First-principles data

Crystal & Space group & Case & Method & Remark & Result \\
\hline
HfN & Fm$\bar{3}$m & C in an interstitial position (C$_{\mathrm{i}}$), another low site, C takes a site of N and pushes that atom out, C next to 1 N, host N displaced off the lattice sites, 0.01 Å from the nearest ideal N site & r²SCAN & rough, from a coarse k-mesh & V$_{rel}$ 11.5 Å³ \\
a-In–Ga–Zn–O with cation ratio In:Ga:Zn = 1:3:6 & - & O atom (bonded to 2 In, 1 Ga and 1 Zn; 3.85 Å from the defect) at interstitial H (charge -1; as H on metal; nearest metals Zn at 1.6 Å, Zn at 1.8 Å, Ga at 2.5 Å, Zn at 3.1 Å and In at 3.2 Å) & LAK on r2SCAN geometries & such values missed their lab check; a learned potential made the glass; usually not the lowest form at this charge & C_Q (e²qQ/h) of ¹⁷O 2.36 MHz \\
baddeleyite (ZrO$_2$) & - & Ge incorporated on the Zr sublattice adjacent to La incorporated on the Zr sublattice (Ge$_{\mathrm{Zr}}$–La$_{\mathrm{Zr}}$), charge 0, spin 1/2, about C1 symmetry, nucleus: O with 1 Ge at 1.87 Å, 1 O at 2.15 Å, 1 Zr at 2.17 Å and 1 La at 2.52 Å, 2.15 Å from the atom with the most spin & DD-PBE0 on HSE06 geometries & a lower, rearranged state exists & ¹⁷O A$_{iso}$ -58.4 MHz; anisotropic ¹⁷O hyperfine coupling constant b (A∥ = a + 2b) -66.8 MHz; e²qQ/h for ¹⁷O 7.20 MHz; Voronoi atomic spin population ρ 0.409 electrons \\
diamond-cubic Ge & Fd$\bar{3}$m & substitutional S dopant adjacent to a substitutional Sb dopant (S$_{\mathrm{Ge}}$–Sb$_{\mathrm{Ge}}$), at the measured lattice, charge +1 & r²SCAN & such values missed their lab check; one k-point can split like atoms by about 0.3 eV & mean initial-state Ge 2p binding energy shift of 3 atoms at 2.7 Å from the defect centre, relative to the pristine crystal 0.80 eV; mean initial-state Ge 2p binding energy shift of 3 atoms at 3.8 Å from the defect centre, relative to the pristine crystal 0.15 eV; mean initial-state Ge 2p binding energy shift of 5 atoms at 4.0 Å from the defect centre, relative to the pristine crystal 0.32 eV; mean initial-state Ge 2p binding energy shift of 3 atoms at 4.4 Å from the defect centre, relative to the pristine crystal 0.14 eV; mean initial-state Ge 2p binding energy shift of 3 atoms at 5.1 Å from the defect centre, relative to the pristine crystal 0.17 eV \\
oxygen vacancy near the a-La$_2$O$_3$/a-SiO$_2$ interface & - & 0.5 Å into the amorphous La2O3 from interface 1, at a site bonded to 2 La + 1 Si & TASK & one site in one model; a nearby site is lower; a lower state of another sort isn't counted; not converged with the cell's size; a lower structure may be missing; the same calculation in HSE06 missed its lab check & U_eff (q = +1) 1.73 eV \\
vacant P site near the interface of pseudomorphic In$_{0.5}$Ga$_{0.5}$P on GaAs(001) & - & 3.5 Å into the In0.5Ga0.5P from interface 1, at a site bonded to 2 Ga + 2 In & TASK & one site in one model; includes a wider rearrangement of the stack; the same calculation in HSE06 missed its lab check & U_eff (q = -1) 0.53 eV \\
P21/c ZrO$_2$ co-doped with 6.25% La and 6.25% Sc on the cation sublattice, charge-compensated by vacancies on 3.12% of O sites & - & stress-free, one quasi-random Zr28La2Sc2O62 cell & r2SCAN+rVV10 & not checked against measurements & VRH bulk modulus 148 GPa; shear modulus G (VRH) 80 GPa \\
amorphous InGaO_x (In/Ga = 1/5) & - & Ga atom (neighbours O at 1.85, 1.87 and 1.89 Å; H at 1.56 Å; nearest metal Ga at 3.05 Å; 1.56 Å from the defect) at an O vacancy holding one H (charge -1; as H on metal; the missing O was bonded to 1 In and 2 Ga; nearest metals Ga at 1.7 Å, In at 1.8 Å, Ga at 2.2 Å, Ga at 3.2 Å and Ga at 3.3 Å) & r2SCAN ΔSCF & not checked against measurements; a learned potential made the glass; metals trap two of the electrons, and in HSE06 such forms are almost never as stable as charge +1; without the cell's charged background, about 0.2 eV higher per unit of positive charge & Ga 2p core-level shift (CLS) from the mean Ga binding energy in the pristine film -0.01 eV \\
TiN/o-Hf$_{0.5}$Zr$_{0.5}$O$_2$/TiN stack in short circuit ((001)-oriented Pca2_1 film, Ti-terminated (111) electrodes) & - & 8 cation planes thick, ordered alloy, rock-salt TiN strained to fit the film, abrupt single-domain model, polarization counted from cubic fluorite, with 1/2 O removed and 1/2 F added for each outermost cation at its top interface, at the bottom electrode & r2SCAN+rVV10 & this method missed its lab check; includes any change in the interface's bonding & ferroelectric modulation of the electron barrier height (polarisation away from minus towards the electrode) 0.51 eV; effective screening length 0.045 Å \\
cubic Y$_2$O$_3$ & - & Ge incorporated on the Y sublattice adjacent to H in an interstitial position (Ge$_{\mathrm{Y}}$–H$_{\mathrm{i}}$), charge -1, spin 1/2, on the Y site with 6 O at a mean 2.28 Å, about C1 symmetry, nucleus: O with 1 Ge at 1.93 Å and 3 Y at 2.24 to 2.41 Å, 1.93 Å from the atom with the most spin & DD-PBE0 on HSE06 geometries & this charge is never the stable one & ¹⁷O A$_{iso}$ -3.52 MHz; anisotropic ¹⁷O hyperfine coupling constant b (A∥ = a + 2b) -7.94 MHz; e²qQ/h for ¹⁷O -2.71 MHz; Voronoi atomic spin population ρ 0.053 electrons \\
reaction Ru(EtCp)2* → Ru(cyclo[C(CHCH3)CHCHCHCH])(EtCp)* + H* on Al-terminated RuAl(100) precovered with 6.2 CH3 per nm² & - & 1.61 nm² cell & r2SCAN+rVV10//rev-vdW-DF2 & the same calculation in rev-vdW-DF2 missed its lab check on clean surfaces' barriers & forward activation barrier from the adsorbed reactant 1.89 eV; transition-state energy relative to the gas-phase reactant 0.91 eV \\
clean Pt(111) & - & ordered monolayer of the thiol C11H25NS (R-SH → RS* + ½ H2, R = 11-aminoundecyl) & r2SCAN+rVV10 on rev-vdW-DF2 geometries & not checked against measurements; a small difference, which magnifies errors & differential reaction energy per molecule from 3.75 to 4.28 molecules/nm² (negative = favorable) -2.1 eV; differential reaction energy per molecule from 4.28 to 5.00 molecules/nm² (negative = favorable) -1.8 eV \\